compound, case, theory, remark, result
inward diffusion of H at the Ru/Si-terminated CsCl-type RuSi(110) surface, "1.4 H atoms/nm², from its most stable site up to 2.15 Å deep to that 2.15 to 4.3 Å deep", r2SCAN+rVV10 on rescaled rev-vdW-DF2 geometries, not checked against measurements, overall barrier (without zero-point energy) 0.79 eV
"boron- and yttrium-codoped wurtzite AlN, with 8.33% and 8.33% of cation sites occupied, respectively", "stress-free, one quasi-random Al40B4Y4N48 cell", r2SCAN+rVV10, -, effective coordination number of N 3.4; mean bond length of N 1.843 Å